With r2SCAN+D4+SOC, we obtain for a rhombohedral AuBa3(11-20) slab (space group R-3m) (film 11.5 angstroms in thickness) a surface energy σ of 0.45 J/m².
Calculations on V2Ru (space group I4/mmm) with mBEEF yield a density of states N(E) averaged over approximately EF ± 0.4 eV of 0.752 states/eV per atom.
Calculations on the point defect B(Si) (site 2 of 2) in trigonal Nb2ZrSi2C5 (space group P3m1) (sublattice concentration 1/8) with OFR2 yield a density of states N(E) averaged over approximately EF ± 0.4 eV of 0.262 states/eV per atom.
With HSE06, we obtain for a hexagonal Ni2Ca(10-10) slab (space group P6_3/mmc) (film 8.6 angstroms in thickness) a density of states N(E) averaged over approximately EF ± 0.2 eV of 0.583 states/eV per atom.
With HSEsol, we obtain for the (100) surface of HfPTe (space group Immm) (10.8 Å film) a calculated band gap of 0.30 eV.
With MS-B86bl, we obtain for Ti substituting for Cr in Cr2B (space group I4/mcm) (1 in 16) (remark: doubtful: it includes the strain energy of another functional's geometry) a substitutional energy of -0.19 eV.
Calculations on the point defect Zn(Pd) (14-fold site) in hexagonal In3AuPd5 (space group P6_3/mcm) (sublattice concentration 1/20) with TM (remark: doubtful: it includes the strain energy of another functional's geometry) yield a substitutional energy of 0.04 eV.
Calculations on a tetragonal ZnAgGd2(110) slab (space group P4/mmm) (film 7.6 angstroms in thickness) with HISS yield an E_vac − EF of 3.42 eV.
Calculations on a sheet of HPbOI (space group C2/m) (1 layer) with r2SCAN+rVV10 yield a z_max − z_min of the atomic positions of 4.313 Å, a cell length a of 4.247 Å and a lattice parameter b of 11.74 Å.
Calculations on rhombohedral Al3RaBa2Si3H3 (space group R3) with PBEsol yield an orientationally averaged effective hole mass (harmonic average) of 0.697 m0, a median optical excitation energy of 2.606 eV and a formation energy referenced to the P3m1 phases of RaAlSiH and BaAlSiH of 2.282 meV per atom.
Calculations on P substituting for S (site 1 of 3) in a sheet of Zr2S3Se (1 in 18) with PBEsol yield an E_vac − EF of 6.25 eV.
With PBEsol+DMFT, we obtain for an orthorhombic Al6NiFe5(010) slab (space group Cmmm) (film 12.1 angstroms in thickness) a calculated band gap of 0.00 eV.
With r2SCAN+rVV10, we obtain for tetragonal InAu5Mn (space group P4/mmm) a density of states N(E) averaged over approximately EF ± 0.4 eV of 0.376 states/eV per atom, a spin polarization ratio near the Fermi energy of -15.53 % and a largest single-site spin moment (m_max) of 4.465 μB.
Calculations on the (11-20) surface of Al3B2As5 (space group R3m) (5.6 Å film) with HSE06 yield an ionization potential of 4.80 eV.
Calculations on a (110) film of Sr3MgIn2 (about 9 Å thick, with Sn for the outermost In) with PBEsol yield an E_vac − EF of 3.17 eV.
With PBEsol, we obtain for a tetragonal In2SbBi(110) slab (space group I-42d) (film 4.7 angstroms in thickness) an electron affinity (EA) of 3.72 eV.
Calculations on the (11-20) surface of Cr2AlC (space group R-3m) (5.6 Å film) with PBEsol yield a surface energy σ of 2.89 J/m².
Calculations on trigonal AlCuPt (space group P-3m1) with vdW-DF2 (remark: doubtful: it includes the strain energy of another functional's geometry) yield a formation energy per atom of -0.54 eV per atom.
Calculations on orthorhombic InZn2AgSr (space group Imm2) with r2SCAN+SOC yield a density of states N(E) averaged over approximately EF ± 0.2 eV of 0.490 states/eV per atom.
With PBEsol, we obtain for the neutral point defect V(La) in tetragonal Au2LaGe2 (space group P4/nmm) (40-atom supercell) a density of states N(E) averaged over approximately EF ± 0.4 eV of 0.395 states/eV per atom.
With HISS, we obtain for trigonal manganese(II) fluorosulfate (space group P-3) a calculated band gap of 7.29 eV.
With r2SCAN, we obtain for the (110) surface of Hf4ZrC2N3 (space group I4mm) (9.1 Å film) a surface energy σ of 1.60 J/m².
With MS-B86bl, we obtain for triclinic AlPd3Cu3La2 (space group P1) a density of states N(E) averaged over approximately EF ± 0.4 eV of 0.495 states/eV per atom.
With HSE06, we obtain for the point defect As(Ir) in L12 Ir3Ti (sublattice concentration 1/24) a substitutional energy of -0.09 eV.
With r2SCAN+rVV10, we obtain for the point defect Cu(Co) in rhombohedral NiCo (space group R-3m) (x_Cu = 12.5%) a density of states N(E) averaged over approximately EF ± 0.4 eV of 0.996 states/eV per atom, a spin polarization ratio near the Fermi energy of -70.77 %, a total spin moment per cell of 18.66 μB and a largest single-site spin moment (m_max) of 1.942 μB.
With PBEsol+D3(BJ), we obtain for an α-elemental tin(311) slab (film thickness: 5.9 Å, termination: H) an electron affinity (EA) of 3.71 eV.
With r2SCAN+SOC, we obtain for a monoclinic BiIrSb(100) slab (space group P2_1/c) (film 6.1 angstroms in thickness) (remark: doubtful: it includes the strain energy of another functional's geometry) a surface energy σ of 0.76 J/m².
With MS1, we obtain for a rhombohedral Zn3Mg2S3Te2(11-20) slab (space group R3m) (film 4.1 angstroms in thickness) (remark: doubtful: it includes the strain energy of another functional's geometry) a surface energy σ of 0.30 J/m².
Calculations on a hexagonal WV2(10-10) slab (space group P6_3/mmc) (film 8.5 angstroms in thickness) with r2SCAN yield a surface energy σ of 3.13 J/m².
With r2SCAN+D3(BJ), we obtain for an orthorhombic MgCaSb2(100) slab (space group Pmmn) (film 4.4 angstroms in thickness) (remark: doubtful: it includes the strain energy of another functional's geometry) a surface energy σ of 0.63 J/m².
With r2SCAN, we obtain for tetragonal PtCo2Rh (space group I-4m2) a density of states N(E) averaged over approximately EF ± 0.2 eV of 0.775 states/eV per atom, an average electron speed at the Fermi level of 3.384 10⁵ m/s, a spin polarization ratio near the Fermi energy of -55.94 % and a largest single-site spin moment (m_max) of 2.133 μB.
Calculations on an isolated sheet of monoclinic Ga2In2S3Se (space group Cm) (number of layers: 2) with rev-vdW-DF2 (remark: doubtful) yield an electron affinity (EA) of 4.86 eV.